Computed values

Task: estimate the PBEsol result for interstitial Pt in α-Ge (charge state q = 0) (remark: from a small supercell, whose images affect the defect strongly; the host's gap nearly or wholly closes in this functional; rough, as an atom is too loosely held to be harmonic; sensitive to a small gap between the defect's levels).
Answer: Pt–Ge bond-stretching force constant (6 nearest Ge neighbours) 4.7 eV/Å²